NiPS3 (C2/m), +6.75% shear strain between [100] and [010] by PBE+D3(BJ) → magnetic moment 0.0 μB/atom
MoSiC₂ (P3m1, No. 156) by DFT (PBE) → lattice constant a 3.118 Å, lattice constant c 5.574 Å, density 5.239 g/cm³, mean distance to the nearest neighbour 1.938 Å, shortest distance from C to its first shell of neighbours 1.889 Å, longest distance from C to its first shell of neighbours 2.116 Å
MnFeNi₂ (Pmmm, No. 47), +2% biaxial strain parallel to (001) by LDA (VWN) → magnetic moment 0.0 μB/atom
chalcopyrite MgSiN2 (I-42d) by HSE06@PBE → calculated band gap 4.8 eV [measured: MgSiN2 (Pna21): band gap 5.6 eV (X-ray emission and absorption)]
BiSb₃Se₄Te₂ (Pm, No. 6), -3% biaxial strain parallel to (001) by MACE-MPA-0+D3(BJ) (machine-learned potential) → energy relative to the unstrained cell 10.19 meV/atom, mean in-plane stress, positive in tension -1.936 GPa
LaCu2 (P6/mmm) by LAK → density of states within about 0.2 eV of the Fermi level 0.573 states/eV per atom, mean Fermi velocity 5.711 10⁵ m/s
ZrVN₂ (P3̄m1, No. 164), -4.5% biaxial strain parallel to (0001) by RPBE → volume 10 Å³/atom
LiMgPt₄ (P6̄, No. 174) by MACE-MPA-0 (machine-learned potential) → elastic constant C44 31.97 GPa, Poisson's ratio (Hill average) 0.352, longitudinal speed of sound in a polycrystal 3.874 km/s, transverse speed of sound in a polycrystal 1.852 km/s, elastic Debye temperature 250.4 K
BaPbHf₂O₆ (P4/mmm, No. 123), -4.5% biaxial strain in (001), no Poisson relaxation by MACE-MPA-0 (machine-learned potential) → energy relative to the unstrained cell 88.58 meV/atom, mean in-plane stress, positive in tension -24.31 GPa
AgCuAl (P3m1) by MS2 (remark: doubtful: the k-mesh, or the interpolation on it, may be too coarse) → density of states within about 0.2 eV of the Fermi level 0.292 states/eV per atom
ordered Mg₀.₅Cd₀.₅Te₀.₂₅Se₀.₇₅ (R3m, No. 160) by PET-OMat-S (machine-learned potential) → volume 30 Å³/atom
Pt₅InPb (P4/mmm, No. 123) by PET-OMat-S (machine-learned potential) → volume 19 Å³/atom